Calculated properties

We ran r2SCAN+rVV10 on Cd(C4H3N2Cl)2(SCN)2 [P-1, No. 2] and found that its elastic constant (C24) is -2.2 GPa, its elastic constant (C25) is -2.4 GPa, its elastic constant (C26) is 0.9 GPa, its elastic constant (C34) is -4.8 GPa, its elastic constant (C35) is 6.1 GPa and its elastic constant (C36) is -2.6 GPa.
When P5SSc6 [C2/m, No. 12] is calculated with r2SCAN meta-GGA, the elastic constant (C11) is 198 GPa, the elastic constant (C12) is 50.7 GPa, the elastic constant (C13) is 62.2 GPa, the elastic constant (C22) is 198 GPa, the elastic constant (C23) is 62.4 GPa and the elastic constant (C33) is 186 GPa.
When Te6V2W [C2/m, No. 12] is calculated with r2SCAN+rVV10, the elastic constant (C46) is 10.5 GPa.
When Hf2Ir9Zr [P4/mmm, No. 123] is calculated with r2SCAN meta-GGA, the elastic constant (C11) is 445 GPa, the elastic constant (C12) is 223 GPa, the elastic constant (C13) is 224 GPa, the elastic constant (C33) is 443 GPa, the elastic constant (C44) is 220 GPa and the elastic constant (C66) is 220 GPa.
When AsFO4Zr [C2/m, No. 12] is calculated with r2SCAN meta-GGA, the elastic constant (C44) is 27.4 GPa, the elastic constant (C55) is 67.0 GPa, the elastic constant (C66) is 39.5 GPa, the elastic constant (C15) is 35.5 GPa, the elastic constant (C25) is 3.4 GPa and the elastic constant (C35) is 29.6 GPa.
We ran r2SCAN meta-GGA on alpha-CsSO2F [Pnma] and found that its elastic constant (C11) is 19.1 GPa, its elastic constant (C12) is 13.5 GPa, its elastic constant (C13) is 11.1 GPa, its elastic constant (C22) is 28.3 GPa, its elastic constant (C23) is 12.4 GPa and its elastic constant (C33) is 26.1 GPa.
When AuF2 (gold difluoride) [Immm, No. 71] is calculated with r2SCAN+rVV10, the elastic constant (C44) is 10.7 GPa, the elastic constant (C55) is 6.2 GPa and the elastic constant (C66) is 7.4 GPa.
When C3Cr2Er2 [C2/m, No. 12] is calculated with r2SCAN meta-GGA, the elastic constant (C44) is 61.9 GPa, the elastic constant (C55) is 94.3 GPa, the elastic constant (C66) is 102 GPa, the elastic constant (C15) is -33.4 GPa, the elastic constant (C25) is 11.4 GPa and the elastic constant (C35) is 26.9 GPa.
We ran r2SCAN meta-GGA on CoGeLu [Pnma, No. 62] and found that its elastic constant (C44) is 90.5 GPa, its elastic constant (C55) is 80.6 GPa and its elastic constant (C66) is 76.2 GPa.
We ran r2SCAN+U on CoLa2O6Sn [C2/m, No. 12] and found that its elastic constant (C46) is -7.0 GPa.
We ran r2SCAN+U on Bi4CoFe3O12 [P1] and found that its elastic constant (C11) is 167 GPa, its elastic constant (C12) is 71.4 GPa, its elastic constant (C13) is 64.0 GPa, its elastic constant (C22) is 209 GPa, its elastic constant (C23) is 84.6 GPa and its elastic constant (C33) is 230 GPa.
We ran r2SCAN+rVV10 on Mn(SCN)2 [C2/m] and found that its elastic constant (C46) is 1.5 GPa.
We ran r2SCAN meta-GGA on AlCa6Mg3 [P21/m, No. 11] and found that its elastic constant (C11) is 46.1 GPa, its elastic constant (C12) is 16.1 GPa, its elastic constant (C13) is 12.0 GPa, its elastic constant (C22) is 52.8 GPa, its elastic constant (C23) is 13.5 GPa and its elastic constant (C33) is 42.9 GPa.
When Zn2MnWO6 [R3] is calculated with r2SCAN+U, the elastic constant (C11) is 249 GPa, the elastic constant (C12) is 118 GPa, the elastic constant (C13) is 88.5 GPa, the elastic constant (C33) is 225 GPa, the elastic constant (C44) is 51.9 GPa and the elastic constant (C14) is 9.3 GPa.
When Ba7PdAu4 [Cm] is calculated with r2SCAN meta-GGA, the elastic constant (C11) is 37.1 GPa, the elastic constant (C12) is 19.8 GPa, the elastic constant (C13) is 15.4 GPa, the elastic constant (C22) is 39.1 GPa, the elastic constant (C23) is 14.7 GPa and the elastic constant (C33) is 34.7 GPa.
When La3NiGe3 [C2/m] is calculated with r2SCAN meta-GGA, the elastic constant (C11) is 102 GPa, the elastic constant (C12) is 52.8 GPa, the elastic constant (C13) is 33.8 GPa, the elastic constant (C22) is 119 GPa, the elastic constant (C23) is 46.6 GPa and the elastic constant (C33) is 133 GPa.
We ran r2SCAN meta-GGA on CTa3 [R-3m, No. 166] and found that its elastic constant (C11) is 428 GPa, its elastic constant (C12) is 181 GPa, its elastic constant (C13) is 127 GPa, its elastic constant (C33) is 465 GPa, its elastic constant (C44) is 35.3 GPa and its elastic constant (C14) is 62.4 GPa.
We ran r2SCAN meta-GGA on GaMgRh4Zn2 [P4/mmm, No. 123] and found that its elastic constant (C11) is 309 GPa, its elastic constant (C12) is 100 GPa, its elastic constant (C13) is 133 GPa, its elastic constant (C33) is 262 GPa, its elastic constant (C44) is 103 GPa and its elastic constant (C66) is 68.4 GPa.
When Ca3In2La [Pmc21, No. 26] is calculated with r2SCAN meta-GGA, the elastic constant (C11) is 67.6 GPa, the elastic constant (C12) is 20.5 GPa, the elastic constant (C13) is 25.0 GPa, the elastic constant (C22) is 64.8 GPa, the elastic constant (C23) is 19.0 GPa and the elastic constant (C33) is 35.1 GPa.
When NaTi5Se8 [C2/m] is calculated with r2SCAN meta-GGA, the elastic constant (C44) is 25.8 GPa, the elastic constant (C55) is 32.1 GPa, the elastic constant (C66) is 32.9 GPa, the elastic constant (C15) is 3.7 GPa, the elastic constant (C25) is -0.3 GPa and the elastic constant (C35) is 5.5 GPa.
When Li2CeS3 [C2/c] is calculated with r2SCAN meta-GGA, the elastic constant (C46) is 0.2 GPa.
When C5H4O2N2 [P21/m] is calculated with r2SCAN+rVV10, the elastic constant (C11) is 40.2 GPa, the elastic constant (C12) is 0.6 GPa, the elastic constant (C13) is 26.6 GPa, the elastic constant (C22) is 26.2 GPa, the elastic constant (C23) is 0.7 GPa and the elastic constant (C33) is 130 GPa.
We ran r2SCAN+U on AlCa2O6W [P21/c, No. 14] and found that its elastic constant (C46) is 5.5 GPa.
We ran r2SCAN+rVV10 on Mg2HgCdSe4 [I-42m] and found that its elastic constant (C11) is 64.4 GPa, its elastic constant (C12) is 46.8 GPa, its elastic constant (C13) is 46.1 GPa, its elastic constant (C33) is 60.3 GPa, its elastic constant (C44) is 22.3 GPa and its elastic constant (C66) is 22.5 GPa.
When Fe7Y2 [R-3m, No. 166] is calculated with r2SCAN meta-GGA, the elastic constant (C11) is 178 GPa, the elastic constant (C12) is 66.4 GPa, the elastic constant (C13) is 70.4 GPa, the elastic constant (C33) is 214 GPa, the elastic constant (C44) is 48.2 GPa and the elastic constant (C14) is 3.1 GPa.
When MgPt2Sc [P4/mmm, No. 123] is calculated with r2SCAN meta-GGA, the elastic constant (C11) is 182 GPa, the elastic constant (C12) is 150 GPa, the elastic constant (C13) is 94.4 GPa, the elastic constant (C33) is 249 GPa, the elastic constant (C44) is 57.8 GPa and the elastic constant (C66) is 86.3 GPa.
We ran r2SCAN meta-GGA on FeS4Zr2 [Cm, No. 8] and found that its elastic constant (C44) is 37.6 GPa, its elastic constant (C55) is 36.9 GPa, its elastic constant (C66) is 36.4 GPa, its elastic constant (C15) is 8.2 GPa, its elastic constant (C25) is -9.2 GPa and its elastic constant (C35) is -18.9 GPa.
We ran r2SCAN meta-GGA on ZnSe [P42/mnm] and found that its elastic constant (C11) is 59.4 GPa, its elastic constant (C12) is 58.3 GPa, its elastic constant (C13) is 44.5 GPa, its elastic constant (C33) is 116 GPa, its elastic constant (C44) is 22.9 GPa and its elastic constant (C66) is 20.2 GPa.
When AlGa2O6Sc [C2/c, No. 15] is calculated with r2SCAN meta-GGA, the elastic constant (C11) is 278 GPa, the elastic constant (C12) is 106 GPa, the elastic constant (C13) is 127 GPa, the elastic constant (C22) is 295 GPa, the elastic constant (C23) is 137 GPa and the elastic constant (C33) is 361 GPa.
We ran r2SCAN+rVV10 on IrTeY2 [R3m, No. 160] and found that its elastic constant (C11) is 115 GPa, its elastic constant (C12) is 54.4 GPa, its elastic constant (C13) is 60.9 GPa, its elastic constant (C33) is 131 GPa, its elastic constant (C44) is 43.4 GPa and its elastic constant (C14) is -7.4 GPa.
When La2IrCu [P21/m] is calculated with r2SCAN meta-GGA, the elastic constant (C11) is 80.4 GPa, the elastic constant (C12) is 66.1 GPa, the elastic constant (C13) is 50.0 GPa, the elastic constant (C22) is 101 GPa, the elastic constant (C23) is 65.8 GPa and the elastic constant (C33) is 91.9 GPa.
When AgCIrY2 [P4/mmm, No. 123] is calculated with r2SCAN meta-GGA, the elastic constant (C11) is 212 GPa, the elastic constant (C12) is 38.9 GPa, the elastic constant (C13) is 58.0 GPa, the elastic constant (C33) is 444 GPa, the elastic constant (C44) is 40.9 GPa and the elastic constant (C66) is 40.0 GPa.